Computed values

* an O vacancy with added Cl near the interface of amorphous HfO2 on amorphous In3GaZn2O8, 0.5 Å into the amorphous In3GaZn2O8 from interface 1: HISS (remark: one site in one model; a lower structure may be missing; not checked against measurements) Cl binding energy with E_F at the valence band edge of a-In3GaZn2O8 (free-atom reference, positive = bound) 0.93 eV, E_b(Cl) at E_F = midgap of a-In3GaZn2O8 (vs. free Cl atom, E_b > 0 means bound) 2.53 eV
* reaction Ru(Me-amd)2(CO)2* + O* → Ru(Me-amd)2(CO)* + CO2* on Ru(0001), Me-amd: N,N'-dimethylacetamidinate: harmonic transition-state theory on optB88-vdW//rev-vdW-DF2 (remark: the same calculation in rev-vdW-DF2 missed its lab check on barriers; only an estimate, as no saddle converged) 200 °C forward rate constant per site at unit coverages, log10(k/s⁻¹) 0.5, 300 °C forward rate constant per site at unit coverages, log10(k/s⁻¹) 2.5, 400 °C forward rate constant per site at unit coverages, log10(k/s⁻¹) 4.0, log10 k_b (s⁻¹ per site, unit coverages) at 300 °C 5.1
* free-standing ZrO2 slab (parent phase: antipolar orthorhombic Pbca, orientation: (100), cation layers: 6), indexed in a 10.1 × 5.3 × 5.1 Å basis, double-sided HF adsorption, 2 per side per 27 Å² cell: r2SCAN+rVV10 (remark: not checked against measurements) mean cation q_Bader (cation layer 1 from the surface, two-face average) 2.72 e, mean cation q_Bader (cation layer 2 from the surface, two-face average) 2.68 e, mean cation q_Bader (cation layer 3 from the surface, two-face average) 2.68 e
* otherwise H-covered 4H-SiC(0001) with bilayer steps, reaction B(CH3)3(g) → B(CH3)2* + CH3* (dissociative adsorption; B(CH3)2 goes to the C atom and CH3 to the Si atom) at an atom of a step's edge and a top atom bonded to it (bare C and bare Si), 2.62 nm² cell: HSE06-D3(BJ)//r2SCAN+rVV10 (remark: r2SCAN+rVV10 missed its lab check on barriers) E_a from the adsorbed state 0.04 eV, transition-state energy relative to the separated reactants -0.53 eV, activation energy for the back reaction 2.12 eV, overall barrier height, largest energy difference between any state and a later, higher one 0.04 eV
* non-crystalline Al2O3 with 7.2 surface OH groups per square nanometer, reaction O-[C4H12NSi]* + WCl5 → O-WCl4* + [C4H12NSi]Cl at a full inhibitor layer of bis(dimethylamino)dimethylsilane (bound by SiMe2(NMe2)2 + H* → SiC4H12N* + C2H7N; 1.8 per nm²), less one molecule per cell,, 10 Pa gas pressure, 1.11 nm² cell: transition-state theory on optB88-vdW//r2SCAN+rVV10 (remark: not checked against measurements; an unconfirmed saddle; one patch of a glass that a learned potential made; other bonds change too; the slab has a lower form; with estimated vibrations) log10 of the forward rate constant from the adsorbed state (s⁻¹) at 400 °C 6.7
* gas-phase dissociation Sn(CH2tBu)Cl3 → SnCl3 + CH2tBu: B2GP-PLYP-D3(BJ)//ωB97X-D3(BJ) (remark: not checked against measurements) BDE at 0 K 2.90 eV
* aqueous-phase [AuCl2(H2O)2]+, square-planar geometry, singlet state: B3LYP-D4/C-PCM with no outer waters largest harmonic vibrational wave number ν̃ 3729 cm⁻¹
* reaction Ir(MeCp)(chd)* + O* → Ir(chd)* + cyclo[C(CH3)(O)CHCHCHCH]* on Ir(111), chd: 1,3-cyclohexadiene: optB88-vdW//rev-vdW-DF2 (remark: the same calculation in rev-vdW-DF2 missed its lab check; the path may rise further; only an estimate, as no saddle converged) E_act vs. separately adsorbed reactants 0.64 eV
* rhombohedral perovskite lanthanum aluminum oxide, Ti interstitial: DFT (r2SCAN) (remark: the spin is unsure; a lower state may be missing; the guest may have taken a host atom's site) no. of unpaired electrons for defect charge +4 0.0
* reaction Mo(CH2CHCH2)Cp(CO)2* → Mo(CH2CHCH2)(CO)2* + (Cp)* on Mo(110): harmonic transition-state theory on RPBE//rev-vdW-DF2 (remark: it probably has a faster way to split; DFT didn't follow the whole path) lg(k_fwd/s⁻¹) at 200 °C -3.2, lg(k_fwd/s⁻¹) at 300 °C -0.2, lg(k_fwd/s⁻¹) at 400 °C 1.9, log10 k_b (s⁻¹ per site, unit coverages) at 300 °C -4.7, log₁₀ of the surface reaction probability per collision from the gas phase at 300 °C -0.1
* (CH3)3CNH2 adsorbed on Mo/Si-terminated tetragonal MoSi2(110): rev-vdW-DF2 (remark: this method missed its lab check on binding energies) ΔG_ads (harmonic approximation, 200 °C, 10 Pa) -0.04 eV, ΔG_ads (harmonic approximation, 300 °C, 10 Pa) 0.22 eV, ΔG_ads (harmonic approximation, 400 °C, 10 Pa) 0.47 eV
* the aqueous cleavage of the Si-Si bond of SiH(SiH3)2-SiH3 (a cluster model of silicon) by HO2⁻ (keeping its O-O bond), 3 further explicit waters, etchant at 1 mol/L, associative path: LC-ωPBE-D3(BJ)/SMD//B3LYP-D4 (remark: this method missed its lab check) overall free-energy barrier ΔG‡ (25 °C, largest climb from the reactants or any earlier minimum) 101.5 kJ mol⁻¹, log10 of the pseudo-first-order Eyring rate constant per bond in s⁻¹ at 25 °C and 1 mol/L etchant -5.0
* Al4Ca (I4/mmm): r2SCAN+SOC (remark: not checked against measurements) a-axis ρ₀λ figure of merit in the constant-mean-free-path approximation 15.6 ×10⁻¹⁶ Ω m², ρλ along the c axis at constant λ 37.2 ×10⁻¹⁶ Ω m², (ρ₀λ)_avg, average over transport directions, constant mean free path 19.3 ×10⁻¹⁶ Ω m²
* amorphous InGaZnO4 (cooled at 270 K/ps), Ga atom (bonded to 5 O; 3.90 Å from the defect) at interstitial H (charge +1; as a hydroxyl; nearest metals Zn at 2.2 Å, Ga at 2.4 Å, Zn at 2.6 Å, Zn at 2.7 Å and In at 2.7 Å): DFT (r2SCAN) (remark: such values missed their lab check; a learned potential made the glass) gallium-71 quadrupolar coupling C_Q -17.5 MHz, EFG asymmetry parameter η 0.66
* gaseous AsH2(OEt), name: ethoxyarsine: ωB97M-V//ωB97X-D3(BJ) (remark: not checked against measurements; the ion is at best metastable) electron affinity (adiabatic) -0.38 eV, anion vertical detachment energy 0.81 eV
* the reaction SiClF* → SiF* + Cl* on Si/Ti-terminated Ti5Si3(0001): harmonic transition-state theory on r2SCAN+rVV10//rev-vdW-DF2 (remark: the same calculation in rev-vdW-DF2 missed its lab check on barriers; run without spin, with rev-vdW-DF2's change with spin added; the program warned about an electronic state; the barrier may be too low, as DFT didn't follow the whole path) lg(k_fwd/s⁻¹) at 200 °C 7.7, lg(k_fwd/s⁻¹) at 300 °C 8.7, lg(k_fwd/s⁻¹) at 400 °C 9.4, log10 k_b (s⁻¹ per site, unit coverages) at 300 °C 0.3